DFT (PBE) gives CoVP2 [P63/mmc] an electronic density of states near the Fermi level (within about 0.2 eV) of 0.590 states/eV per atom, a G_H of 92.71 GPa, a polycrystalline Young's modulus (Hill) of 238.2 GPa, an elastic modulus C11 of 256.3 GPa, an elastic modulus C12 of 121.7 GPa and an elastic modulus C13 of 150.2 GPa. revPBE predicts that the (010) surface of orthorhombic YCoC₂ (yttrium cobalt carbide) [Amm2] (6.8 Å film) (remark: doubtful) has an electronic density of states near the Fermi level (within about 0.2 eV) of 0.422 states/eV per atom. r2SCAN meta-GGA gives a (111) thin film of Au (about 9 Å thick, with In for the outermost Au) (remark: doubtful) an electronic density of states near the Fermi level (within about 0.2 eV) of 0.365 states/eV per atom. PBE+D4 predicts that beta-SrSi2 [I41/amd] has an electronic density of states near the Fermi level (within about 0.2 eV) of 0.309 states/eV per atom. DFT (PBEsol) gives the monoclinic Cu-Al compound Cu₃Al₂(001) surface [C2/m] (8.5 Å film) an electronic density of states near the Fermi level (within about 0.2 eV) of 0.345 states/eV per atom. DFT (PBE) predicts that a (110) thin film of K (about 11 Å thick) has an electronic density of states near the Fermi level (within about 0.2 eV) of 0.888 states/eV per atom. RPBE gives the (101) surface of tetragonal SrCo₂As₂ (strontium cobalt arsenide) [I4/mmm] (11.3 Å film) an electronic density of states near the Fermi level (within about 0.2 eV) of 0.786 states/eV per atom and a highest spin moment of any atom of 0.000 Bohr magnetons. DFT (PBEsol) gives orthorhombic TiNbGe₂ (titanium niobium germanide) [Cmmm] an electronic density of states near the Fermi level (within about 0.2 eV) of 0.590 states/eV per atom, a G_H of 63.75 GPa and a polycrystalline Young's modulus (Hill) of 167.1 GPa. vdW-DF2 gives a (100) film of VO2 (about 11 Å thick) an electronic density of states near the Fermi level (within about 0.2 eV) of 0.410 states/eV per atom, a spin polarization ratio near the Fermi energy of 98.09 % and a highest spin moment of any atom of 1.266 Bohr magnetons. DFT (PBEsol) gives the tetragonal WSi₂(110) surface [I4/mmm] (6.8 Å film) an electronic density of states near the Fermi level (within about 0.2 eV) of 0.701 states/eV per atom. DFT (PBE) gives the trigonal Hf₃CN₂(101̄0) surface [P3̄m1] (11.0 Å film) an electronic density of states near the Fermi level (within about 0.2 eV) of 0.251 states/eV per atom. rev-vdW-DF2 gives tetragonal HfTiN₂ (hafnium titanium nitride) [P4/nmm] an electronic density of states near the Fermi level (within about 0.2 eV) of 0.397 states/eV per atom. WC gives the (010) surface of RuTiO4 [Cmmm] (13.3 Å film) an electronic density of states near the Fermi level (within about 0.2 eV) of 0.587 states/eV per atom, a spin polarization ratio near the Fermi energy of -16.00 % and a highest spin moment of any atom of 0.846 Bohr magnetons. DFT (PBE) predicts that the orthorhombic Nb₂CN(100) surface [Imm2] (6.0 Å film) has an electronic density of states near the Fermi level (within about 0.2 eV) of 0.643 states/eV per atom. DFT (PBEsol) gives tetragonal MoGeSi [I4mm] an electronic density of states near the Fermi level (within about 0.2 eV) of 0.123 states/eV per atom, a G_H of 168.9 GPa, a polycrystalline Young's modulus (Hill) of 395.1 GPa, an elastic modulus C11 of 381.1 GPa, an elastic modulus C12 of 112.5 GPa and an elastic modulus C13 of 93.10 GPa. r2SCAN meta-GGA predicts that the (010) surface of orthorhombic Hf₄ZrN₅ (hafnium zirconium nitride) [Immm] (4.5 Å film) has an electronic density of states near the Fermi level (within about 0.2 eV) of 0.433 states/eV per atom. DFT (PBE) predicts that monoclinic Co-Al compound Co₂Al₃ [C2/m] has an electronic density of states near the Fermi level (within about 0.2 eV) of 0.533 states/eV per atom. DFT (PBEsol) gives a (101̄0) thin film of AuS (gold sulfide) (about 10 Å thick, with O for the outermost S) an electronic density of states near the Fermi level (within about 0.2 eV) of 0.327 states/eV per atom. rev-vdW-DF2 gives the cubic Fe-Sn compound Fe₃Sn(110) surface [Fm3̄m] (8.4 Å film) an electronic density of states near the Fermi level (within about 0.2 eV) of 0.948 states/eV per atom, a spin polarization ratio near the Fermi energy of -45.04 % and a highest spin moment of any atom of 2.566 Bohr magnetons. r2SCAN meta-GGA gives a (100) thin film of WMoSi₄ (tungsten molybdenum silicide) (about 9 Å thick ({110} on the underlying tetragonal axes), with V for the outermost Mo) an electronic density of states near the Fermi level (within about 0.2 eV) of 0.350 states/eV per atom, a spin polarization ratio near the Fermi energy of -30.89 % and a highest spin moment of any atom of 1.424 Bohr magnetons. r2SCAN+rVV10 gives orthorhombic IrNiGeSi [Pmm2] an electronic density of states near the Fermi level (within about 0.2 eV) of 0.281 states/eV per atom and a ⟨v_F⟩ of 5.697 10⁵ m/s. DFT (PBE) gives the (110) surface of In2TeSe [P4/mmm] (9.2 Å film) an electronic density of states near the Fermi level (within about 0.2 eV) of 0.433 states/eV per atom. DFT (PBEsol) predicts that the rhombohedral NbSiC₂(112̄0) surface [R3m] (4.8 Å film) has an electronic density of states near the Fermi level (within about 0.2 eV) of 0.265 states/eV per atom. As measured, Ni2MnGa (Fm-3m) has an ordered moment of 2.27 μB (for Mn, 230 K, Mn on Mn site). DFT (PBE) gives Ni2MnGa [I4/mmm] an electronic density of states near the Fermi level (within about 0.2 eV) of 0.425 states/eV per atom, a ⟨v_F⟩ of 4.816 10⁵ m/s, a spin polarization ratio near the Fermi energy of 9.66 % and a highest spin moment of any atom of 3.156 Bohr magnetons. r2SCAN meta-GGA predicts that the Ni(111) surface (8.1 Å film) has an electronic density of states near the Fermi level (within about 0.2 eV) of 1.187 states/eV per atom, a spin polarization ratio near the Fermi energy of -75.41 % and a highest spin moment of any atom of 0.794 Bohr magnetons. WC predicts that the monoclinic Cs₄NF(010) surface [C2/m] (6.8 Å film) has an electronic density of states near the Fermi level (within about 0.2 eV) of 0.849 states/eV per atom. DFT (PBE) predicts that a (100) thin film of Pt₂GeSi (about 8 Å thick ({110} on the underlying tetragonal axes), with Sn for the outermost Ge) has an electronic density of states near the Fermi level (within about 0.2 eV) of 0.366 states/eV per atom. DFT-LDA gives orthorhombic Mo-Al compound Mo₃Al [Immm] an electronic density of states near the Fermi level (within about 0.2 eV) of 0.742 states/eV per atom and a ⟨v_F⟩ of 3.840 10⁵ m/s. DFT (PBEsol) predicts that cubic Au-Zn compound Au₃Zn [Pm3̄m] has an electronic density of states near the Fermi level (within about 0.2 eV) of 0.320 states/eV per atom and a ⟨v_F⟩ of 9.726 10⁵ m/s. optB88-vdW predicts that the monoclinic Ti-Nb compound Ti₅Nb(010) surface [Cm] (4.3 Å film) has an electronic density of states near the Fermi level (within about 0.2 eV) of 1.824 states/eV per atom. DFT-LDA gives the (010) surface of orthorhombic CoCuSi₂ (cobalt copper silicide) [Pmc2₁] (5.8 Å film) an electronic density of states near the Fermi level (within about 0.2 eV) of 0.643 states/eV per atom. PW91 predicts that tetragonal Co-Ag-Cu compound CoAgCu [I4mm] has an electronic density of states near the Fermi level (within about 0.2 eV) of 0.936 states/eV per atom, a ⟨v_F⟩ of 3.106 10⁵ m/s, a spin polarization ratio near the Fermi energy of -71.25 % and a highest spin moment of any atom of 1.631 Bohr magnetons.